First-principles data

adlayer of IrCp on Ir(211), 1.09 nm² cell
functional: rev-vdW-DF2
remark: at best metastable in rev-vdW-DF2; a forced packing, past saturation
work function at an adsorbate density of 4.6 nm⁻²: 3.91 eV
q_Bader per adsorbate (average, 4.6 nm⁻²): 0.06 e

copper (Cu) (Fm-3m, no. 225), freestanding 1.77 nm thick membrane with (110) surface orientation, made, 14 atomic layers
functional: PBEsol on rescaled r2SCAN geometries
remark: this method missed its lab check on elements' work functions
work function: 4.54 eV

ruthenium (Ru) (P63/mmc, no. 194), freestanding 1.17 nm thick membrane with (10-10) surface orientation, made, 10 atomic layers, both faces Ru-terminated and cut 0.78 Å above the next layer
functional: RPBE on rescaled r2SCAN geometries
remark: this method missed its lab check on elements' work functions
work function: 4.61 eV

clean TiN(100) surface, inhibitor layer of HCOOH (bound by HCOOH → CHO2* + ½ H2), 1.78 nm² cell, 0.6 molecules per nm²
functional: r2SCAN+rVV10
remark: its electronic state is in doubt
work function: 2.98 eV